Simulation summary

r2SCAN gives the (101) Hf3Al2 surface (P4_2/mnm) a work function φ of 4.46 eV.

r2SCAN predicts that the (10-17) Sc2SbTe surface (R-3m) has a work function φ of 3.79 eV.

r2SCAN gives the (101) surface of Zr2Ga (I4/mcm) a work function φ of 3.59 eV.

r2SCAN predicts that the (110) Pd2NbAl surface (Fm-3m) has a work function φ of 4.31 eV.